Compound & Case & Method & Remark & Areal density of O(film)–Si(electrode) contacts [per nm²] & Closest O(film)···Si(electrode) contact [Å] & Interatomic distance averaged over O(film)···Si(electrode) contacts [Å] & Areal density of Zr(film)–Si(electrode) contacts [per nm²] & Closest Zr(film)···Si(electrode) contact [Å] & Interatomic distance averaged over Zr(film)···Si(electrode) contacts [Å] \\
\hline
short-circuited CoSi$_{2}$/o-Hf$_{0.5}$Zr$_{0.5}$O$_{2}$/CoSi$_{2}$ heterostructure (polar Pca2_1 phase, Si-terminated electrodes, all layers (001)-oriented) & 8 cation planes thick, ordered alloy, fluorite-type CoSi2 strained to fit the film, abrupt single-domain model, polarization counted from cubic fluorite, with 1/2 O removed and 1/2 N added for each outermost cation at its top interface, polarized away from the top interface, at the interface that the polarization points toward & r2SCAN+rVV10 & not checked against measurements; the electrode is strained by up to 5.1% & 7.6 & 1.73 & 1.73 & 15.1 & 2.82 & 2.93 \\